Computed values

1. Al [I4/mmm], Ru substituting for Al, 1.56% Ru: HSE06 density of states within about 0.4 eV of the Fermi energy 0.328 states/eV per atom
2. Na₂ZnSnS₄ [I-42m]: r2SCAN mean atomic volume 24.7 A^3/atom
3. Ti₄MoIr₃ [I4/mmm], (100)-oriented surface, 4.4 Å thick film: r2SCAN+SOC density of states within about 0.2 eV of the Fermi energy 0.712 states/eV per atom
4. CoMoAs₂ [P6₃/mmc], (10-10)-oriented surface, 8.9 Å thick film: HSE06 electron work function 4.92 eV
5. PtPd₃In₄ [R-3m]: HSE06 density of states within about 0.4 eV of the Fermi energy 0.290 states/eV per atom
6. CsLiMgS₂ [I-4m2], neutral interstitial Cs (Csᵢ), simulation box of 25 atoms: HSE06 calculated largest Eg near the Fermi energy 4.002 eV, calculated electronic gap between occupied and empty levels 0.000 eV
7. VTi₃C₃N [R3m], (11-20)-oriented surface, 6.0 Å thick film: PBEsol density of states within about 0.2 eV of the Fermi energy 0.488 states/eV per atom
8. Mg₃Cd₂Zn₃O₈ [Cm], neutral Zn-site vacancy (V_Zn) (site 3 of 3), simulation box of 32 atoms: PBEsol net spin magnetization integrated over the cell 1.999 μ_B, largest local spin magnetic moment μ_spin 0.465 μ_B
9. Pt₈AgAu [P2/m]: HSE06 mean atomic volume 15.5 A^3/atom
10. Mn6GeSi [P4/mmm], neutral Ge-on-Mn antisite (next to 8 Mn and 4 Si), 32-atom cell, from the pure elements: r2SCAN+rVV10 formation energy E_f -0.23 eV
11. YHg₃ [P6₃/mmc], (10-10)-oriented surface, 11.3 Å thick film: r2SCAN electron work function 3.56 eV
12. MoRu₄Co [P-6m2], (11-20)-oriented surface, 8.1 Å thick film: vdW-DF2 density of states within about 0.2 eV of the Fermi energy 1.338 states/eV per atom, near-EF spin polarization -8.02 %, largest local spin magnetic moment μ_spin 1.722 μ_B
13. Bi₂Sb₂Se₃Te₃ [P2/m], freestanding sheet, 2-layer: r2SCAN+D3(BJ) cleaving energy 0.34 J m-2
14. CoCu₂Al₃ [P3m1]: r2SCAN magnetic moment per atom 0.15 μB/atom
15. Cd₂SSe [Pmmn], neutral S-on-Se antisite defect (S_Se), 32-atom cell, μi = μi(pure element): HSE06 formation energy E_f -0.06 eV
16. CaY₂O₄ [Cmcm]: vdW-DF-C09 calculated Eg 3.05 eV